DFT results

formula & space group & theory & Pugh's ductility index (B/G) & speed of sound (longitudinal) [km s⁻¹] & shear-wave speed c$_s$ [km s⁻¹] & Debye sound velocity v$_D$ [km s⁻¹] & Debye temperature θ$_D$ [K] & minimum lattice contribution to the thermal conductivity [W/(m·K)] \\
\hline
ScWO4 & Cmmm & r²SCAN+U & 2.14 & 7.14 & 3.83 & 4.28 & 561 & 1.6 \\